Ba2AlNbO6 in P4/mmm by PBEsol (remark: doubtful) → hole mass (harmonic mean over directions) 1.486 m_e
RbTaAs2 in I-42d by TASK → hole mass (harmonic mean over directions) 0.340 m_e